First-principles data

orthorhombic RhSi (#62), dissolved Cu, chemical-potential range limited by precipitation of the pure elements or by vacancies forming spontaneously, without other compounds as competing phases by RPBE on r2SCAN geometries (remark: the same calculation in r2SCAN missed its lab check) -> Rh-rich equilibrium activation enthalpy of diffusion via V_Si, with its most stable site as the zero of energy 1.53 eV, activation energy for Si-vacancy-mediated diffusion at equilibrium under Si-rich conditions, referenced to the most stable site 5.46 eV